Calculated properties

Formula & Space group & Theory & Density of states at the Fermi level [per eV per atom] \\
\hline
Ir$_4$Sn$_3$Ge & Pm, No. 6 & r2SCAN meta-GGA & 0.36 \\
Ba$_2$BiMgO$_6$ & Fm$\bar{3}$m, No. 225 & r2SCAN meta-GGA & 0.55 \\
InTeS$_2$ & R$\bar{3}$m, No. 166 & r2SCAN+rVV10 & 0.33 \\
Pd$_5$AgZn$_4$ & P4/mmm, No. 123 & r2SCAN meta-GGA & 0.22 \\
Sc$_3$Co$_8$Cu & R3m, No. 160 & r2SCAN meta-GGA & 0.90 \\
Ca$_2$Co$_2$GaC & Immm, No. 71 & r2SCAN meta-GGA & 0.44 \\
W2CoPt8 & C2/m & r2SCAN meta-GGA & 0.74 \\
Ag$_2$Zn$_3$Ga$_8$ & Cmmm, No. 65 & r2SCAN meta-GGA & 0.34 \\
Y$_3$MoC$_3$ & Cmcm, No. 63 & r2SCAN meta-GGA & 0.34 \\
CaFe$_2$Al$_3$ & Cmcm, No. 63 & r2SCAN meta-GGA & 0.42 \\
NbRhPdPt & I$\bar{4}$m2, No. 119 & r2SCAN meta-GGA & 0.67 \\
ZrVB$_4$ & P6/mmm, No. 191 & r2SCAN meta-GGA & 0.30 \\
LaNi$_2$Cu & R$\bar{3}$m, No. 166 & r2SCAN meta-GGA & 0.62 \\
Zr2Te3 & C2/m & r2SCAN+rVV10 & 0.54 \\
Tb$_3$Au$_5$Zn & Cmcm, No. 63 & r2SCAN meta-GGA & 0.64 \\
tetragonal Pd2HoGe2 & I4/mmm & r2SCAN meta-GGA & 0.46 \\
Sr2AgZn5 & Cmcm & r2SCAN meta-GGA & 0.47 \\
YScAl$_2$ & P4/mmm, No. 123 & r2SCAN meta-GGA & 0.39 \\
Ti$_2$V$_4$Al$_3$C$_3$ & C2/c, No. 15 & r2SCAN meta-GGA & 0.42 \\
Ba$_8$IrAgAu$_2$ & P2/m, No. 10 & r2SCAN meta-GGA & 0.61 \\
WRu3 & Pmm2 & r2SCAN meta-GGA & 0.84 \\
Y8Ge3PSe3 & R-3m & r2SCAN+rVV10 & 0.30 \\
YHfRh & Pnma, No. 62 & r2SCAN meta-GGA & 0.81 \\
ZrNb$_2$Mn$_3$ & P4/mmm, No. 123 & r2SCAN meta-GGA & 0.87 \\